| Crystal | Case | Theory | Remark | Result |
|---|---|---|---|---|
| polar Pca2₁ phase of Hf0.5Zr0.5O2 with 12.5 cat.% Ti | fully relaxed, one Hf14Zr14Ti4O64 special quasirandom structure (SQS), single-domain, x_1 along the long axis and x_3 along P, with P referenced to fluorite | LDA | not checked against measurements; uncertain, as one strain is very soft | piezoelectric charge constant d31 -3.7 pm/V; piezoelectric charge constant d32 -2.4 pm/V; piezoelectric charge constant d15 -4.4 pm/V; piezoelectric charge constant d24 9.9 pm/V |
| gas-phase reaction e + SnF(OH)3 → Sn(OH)3 + F⁺ + 2e | - | PBE0-D3(BJ)//ωB97X-D3(BJ) | not checked against measurements | thermodynamic threshold energy at 0 K 22.07 eV |
| ligand-exchange intermediate for TaI5(g) + Al(CH3)2Cl(g) → TaClI4(g) + Al(CH3)2I(g) | spin multiplicity 1, containing both the breaking and the forming bonds | PW6B95-D3(BJ)//ωB97X-D3(BJ) | not checked against measurements | ΔH_298 with respect to the isolated reactants -95.5 kJ mol⁻¹ |
| cleavage of the NiCl–NH2 bond in gas-phase NiCl(NH2) | - | PBE0-D3(BJ)//ωB97X-D3(BJ) | not checked against measurements | energy required to break the bond at T = 0 K 3.18 eV |